Calculated properties

Crystal	System	Method	Wiberg bond order from Ga to the ligand's sulfuryl O	WBI_min(Ga–OH2)	Maximum gallium–water bond order (Wiberg)
[Ga(H<sub>2</sub>NSO<sub>3</sub>)(H<sub>2</sub>O)<sub>5</sub>]2+ cation in aqueous media	octahedral, singlet, ligand bound by 1 sulfuryl O; ligand, in any protonation state: sulfamate	ωB97M-V/SMD//B3LYP-D4 with no outer waters	0.46	0.40	0.41